Simulation summary

HSE06+SOC predicts that the junction between magnesium sulfide and ZnxMg1−xS (x = 0.25) (substrate: GaAs(001)) has an electron barrier from the first layer into the second of -0.159 eV, a hole barrier from the first layer into the second of -0.319 eV, a calculated first layer's gap of 4.53 eV and a calculated second layer's gap of 4.06 eV.